{"compound": "nickel monosilicide", "space_group": "P63/mmc", "system": "B4-type starting model", "method": "DFT-PBE", "density [g/cm³]": 4.648, "mean distance to the nearest neighbour [Å]": 2.252, "lattice constant a [Å]": 3.987, "lattice constant c [Å]": 4.504, "shortest distance from Ni to another atom [Å]": 2.252, "experiment": "NiSi (orthorhombic, Pnma): density 5.97 g/cm³ (calculated from X-ray lattice constants)"}
{"compound": "Hf2N", "space_group": "P42/mnm", "method": "DFT-PBEsol", "density [g/cm³]": 13.61, "mean distance to the nearest neighbour [Å]": 2.213, "lattice constant a [Å]": 5.295, "lattice constant c [Å]": 3.228, "mean distance from the Hf site to its 3 nearest neighbours [Å]": 2.221}
{"compound": "MoTi3Si2Ge2", "space_group": "Pmm2", "method": "DFT-r2SCAN", "density [g/cm³]": 5.956, "mean distance to the nearest neighbour [Å]": 2.635, "lattice constant a [Å]": 3.044, "lattice constant b [Å]": 8.190, "lattice constant c [Å]": 4.932, "mean distance from the Mo site to its 12 nearest neighbours [Å]": 2.785}
{"compound": "vanadium disulfide", "space_group": "Pa-3", "method": "PBE+D3(BJ)", "density [g/cm³]": 3.920, "mean distance to the nearest neighbour [Å]": 2.264, "lattice constant a [Å]": 5.798, "shortest distance from V to another atom [Å]": 2.439}
{"compound": "yttrium orthoaluminate", "space_group": "Imma", "method": "DFT-PBEsol", "density [g/cm³]": 5.402, "mean distance to the nearest neighbour [Å]": 1.955, "lattice constant a [Å]": 5.193, "lattice constant b [Å]": 7.409, "lattice constant c [Å]": 5.237, "shortest distance from Al to another atom [Å]": 1.881, "experiment": "YAlO3 (orthorhombic perovskite, Pnma): density 5.35 g/cm³"}
{"compound": "rock-salt SnTe", "space_group": "Fm-3m", "system": "+1% biaxial strain in the (110) plane", "method": "DFT-PBEsol", "density [g/cm³]": 6.534, "mean distance to the nearest neighbour [Å]": 3.143, "shortest distance from Sn to its first shell of neighbours [Å]": 3.143, "longest distance from Sn to its first shell of neighbours [Å]": 3.169, "strain normal to the (110) plane [%]": -0.687, "experiment": "unstrained SnTe (cubic, Fm-3m): density 6.5 g/cm³ (298 K)"}
{"compound": "W-Mo-Co compound WMo3Co4", "space_group": "P-6m2", "method": "DFT-PBE", "density [g/cm³]": 11.04, "mean distance to the nearest neighbour [Å]": 2.619, "lattice constant a [Å]": 2.702, "lattice constant c [Å]": 16.84, "mean distance from the Co site to its 12 nearest neighbours [Å]": 2.661}
{"compound": "zirconium silicate", "space_group": "C2", "method": "DFT-PBEsol", "density [g/cm³]": 2.173, "mean distance to the nearest neighbour [Å]": 1.708, "β of the conventional cell [°]": 90.00, "experiment": "ZrSiO4 (zircon (high), I41/amd): density 4.68 g/cm³"}
{"compound": "EuAl4", "space_group": "I4/mmm", "method": "DFT-PBEsol", "density [g/cm³]": 4.230, "mean distance to the nearest neighbour [Å]": 2.712, "lattice constant a [Å]": 4.270, "lattice constant c [Å]": 11.19, "mean distance from the Eu site to its 16 nearest neighbours [Å]": 3.395, "experiment": "density 3.997 g/cm³ (X-ray density), a = 4.396, c = 11.17 Å (BaAl4 type)"}
{"compound": "RuVO4 (ruthenium vanadium oxide)", "space_group": "Cmmm", "method": "DFT-PBE", "density [g/cm³]": 5.838, "mean distance to the nearest neighbour [Å]": 1.923, "lattice constant a [Å]": 6.580, "lattice constant b [Å]": 6.673, "lattice constant c [Å]": 2.799, "mean distance from the Ru site to its 6 nearest neighbours [Å]": 1.996}
{"compound": "Ti2SiGe3", "space_group": "Cm", "method": "DFT-r2SCAN", "density [g/cm³]": 5.342, "mean distance to the nearest neighbour [Å]": 2.452, "lattice constant a [Å]": 9.136, "lattice constant b [Å]": 3.652, "lattice constant c [Å]": 6.832, "β of the conventional cell [°]": 111.3}
{"compound": "BaSrMgReO6", "space_group": "F-43m", "system": "+0.75% [001] uniaxial strain", "method": "DFT-PBE", "density [g/cm³]": 6.671, "mean distance to the nearest neighbour [Å]": 2.141, "shortest distance from Mg to its first shell of neighbours [Å]": 2.088, "longest distance from Mg to its first shell of neighbours [Å]": 2.118, "mean transverse strain [%]": -0.217}
{"compound": "GeSnF4", "space_group": "P4/nmm", "method": "rev-vdW-DF2", "density [g/cm³]": 4.859, "mean distance to the nearest neighbour [Å]": 2.181, "lattice constant a [Å]": 4.396, "lattice constant c [Å]": 9.456, "mean distance from the Ge site to its 4 nearest neighbours [Å]": 2.232}
{"compound": "AlGaP2 (aluminum gallium phosphide)", "space_group": "P3m1", "method": "DFT-PBEsol", "density [g/cm³]": 3.246, "mean distance to the nearest neighbour [Å]": 2.359, "lattice constant a [Å]": 3.847, "lattice constant c [Å]": 12.66, "mean distance from the Al site to its 4 nearest neighbours [Å]": 2.364}
{"compound": "NbTaN2 (niobium tantalum nitride)", "space_group": "P-3m1", "method": "DFT-PBE", "density [g/cm³]": 11.48, "mean distance to the nearest neighbour [Å]": 2.233, "lattice constant a [Å]": 2.927, "lattice constant c [Å]": 5.886, "mean distance from the Nb site to its 6 nearest neighbours [Å]": 2.258}
{"compound": "Fe-Pt-Pd-Ni compound Fe2PtPdNi4", "space_group": "Pmmm", "method": "DFT-PBEsol", "density [g/cm³]": 11.32, "mean distance to the nearest neighbour [Å]": 2.492, "lattice constant a [Å]": 3.678, "lattice constant b [Å]": 3.689, "lattice constant c [Å]": 7.007, "mean distance from the Pt site to its 12 nearest neighbours [Å]": 2.620}
{"compound": "Y-Ag-Hg-Ga compound Y4AgHg2Ga", "space_group": "R-3m", "method": "DFT-r2SCAN", "density [g/cm³]": 7.923, "mean distance to the nearest neighbour [Å]": 3.138, "lattice constant a [Å]": 5.169, "lattice constant c [Å]": 25.39, "mean distance from the Ga site to its 14 nearest neighbours [Å]": 3.388}
{"compound": "Mg-Nb compound MgNb3", "space_group": "Fm-3m", "method": "DFT-PBEsol", "density [g/cm³]": 7.042, "mean distance to the nearest neighbour [Å]": 2.852, "lattice constant a [Å]": 6.587, "shortest distance from Nb to another atom [Å]": 2.852}
{"compound": "Cd4Bi6ICl", "space_group": "C2", "method": "DFT-r2SCAN", "density [g/cm³]": 7.181, "mean distance to the nearest neighbour [Å]": 2.825, "lattice constant a [Å]": 8.891, "lattice constant b [Å]": 10.74, "lattice constant c [Å]": 9.264, "β of the conventional cell [°]": 102.8}
{"compound": "Sc4C3N", "space_group": "Pm-3m", "method": "DFT-PBEsol", "density [g/cm³]": 3.949, "mean distance to the nearest neighbour [Å]": 2.295, "lattice constant a [Å]": 4.589, "mean distance from the Sc site to its 6 nearest neighbours [Å]": 2.295}
{"compound": "Ni-Ag-In compound NiAgIn2", "space_group": "P2/m", "method": "DFT-PBEsol", "density [g/cm³]": 8.541, "mean distance to the nearest neighbour [Å]": 2.656, "lattice constant a [Å]": 5.574, "lattice constant b [Å]": 4.467, "β of the conventional cell [°]": 91.11, "mean distance from the Ag site to its 10 nearest neighbours [Å]": 2.775}
{"compound": "TaNbSe2Te2", "space_group": "P3m1", "method": "PBE+D3(BJ)", "density [g/cm³]": 8.083, "mean distance to the nearest neighbour [Å]": 2.658, "lattice constant a [Å]": 3.531, "lattice constant c [Å]": 13.07, "mean distance from the Ta site to its 6 nearest neighbours [Å]": 2.695}
{"compound": "In2AsSb", "space_group": "P-4m2", "method": "DFT-PBEsol", "density [g/cm³]": 5.655, "mean distance to the nearest neighbour [Å]": 2.700, "lattice constant a [Å]": 4.457, "lattice constant c [Å]": 6.301, "mean distance from the In site to its 4 nearest neighbours [Å]": 2.731}
{"compound": "cubic aluminum antimonide", "system": "under biaxial strain of -1.2% in the (001) plane", "method": "DFT-PBE", "density [g/cm³]": 4.136, "mean distance to the nearest neighbour [Å]": 2.687, "shortest distance from Al to its first shell of neighbours [Å]": 2.687, "longest distance from Al to its first shell of neighbours [Å]": 2.687, "strain normal to the (001) plane [%]": 1.118, "experiment": "unstrained AlSb (F-43m): density 4.26 g/cm³ (300 K)"}
{"compound": "Au4C2Ge", "space_group": "R3m", "method": "rev-vdW-DF2", "density [g/cm³]": 13.10, "mean distance to the nearest neighbour [Å]": 2.288, "lattice constant a [Å]": 3.212, "lattice constant c [Å]": 37.64, "mean distance from the Au site to its first shell of neighbours [Å]": 2.268}
{"compound": "CuGaS2", "space_group": "P3m1", "method": "DFT-PBEsol", "density [g/cm³]": 4.439, "mean distance to the nearest neighbour [Å]": 2.231, "lattice constant a [Å]": 3.729, "lattice constant c [Å]": 6.133, "mean distance from the S site to its 4 nearest neighbours [Å]": 2.295, "experiment": "CuGaS2 (gallite, I-42d): density 4.35 g/cm³ (calculated from X-ray cell)"}
{"compound": "Al8BGe5", "space_group": "R-3m", "method": "DFT-PBEsol", "density [g/cm³]": 3.464, "mean distance to the nearest neighbour [Å]": 2.453, "lattice constant a [Å]": 3.939, "lattice constant c [Å]": 63.11, "mean distance from the Ge site to its first shell of neighbours [Å]": 2.513}
{"compound": "Ca2TiRuO6 (calcium titanium ruthenium oxide)", "space_group": "I4/m", "method": "DFT-PBE", "density [g/cm³]": 4.670, "mean distance to the nearest neighbour [Å]": 2.056, "lattice constant a [Å]": 5.425, "lattice constant c [Å]": 7.853, "mean distance from the Ca site to its 12 nearest neighbours [Å]": 2.748}
{"compound": "CdSnSe2 (cadmium tin selenide)", "space_group": "P-6m2", "method": "DFT-PBEsol", "density [g/cm³]": 5.489, "mean distance to the nearest neighbour [Å]": 2.793, "lattice constant a [Å]": 4.838, "lattice constant c [Å]": 5.806, "mean distance from the Sn site to its 4 nearest neighbours [Å]": 2.821}
{"compound": "MgCuO2 (magnesium copper oxide)", "space_group": "P-6m2", "system": "P3m1 atomic arrangement with 50% mixed pairs", "method": "DFT-PBEsol", "density [g/cm³]": 4.612, "mean distance to the nearest neighbour [Å]": 2.007}
{"compound": "BaSrRu2O6", "space_group": "P4/mmm", "method": "DFT-PBE", "density [g/cm³]": 6.772, "mean distance to the nearest neighbour [Å]": 2.158, "lattice constant a [Å]": 4.004, "lattice constant c [Å]": 8.001, "mean distance from the Ru site to its 6 nearest neighbours [Å]": 2.002}
{"compound": "bismuth arsenide", "space_group": "R3m", "method": "DFT-PBEsol", "density [g/cm³]": 8.681, "mean distance to the nearest neighbour [Å]": 2.823, "lattice constant a [Å]": 4.181, "lattice constant c [Å]": 10.76, "mean distance from the As site to its 6 nearest neighbours [Å]": 3.019}